Simulation summary

Task: estimate the TASK result for a near-interface Si vacancy at nitrided SiO2 on the polar faces of 4H-SiC (3.2 Å into the 4H-SiC from interface 1, the Si face, (0001), of 4H-SiC against nitrided SiO2, at a site bonded to 4 C) (remark: one site in one model; the defect moves or rebonds away from this site; a broken-symmetry spin state; the same calculation in HSE06 missed its lab check).
Answer: transition level above valence band of 4H-SiC (0/-2) 1.37 eV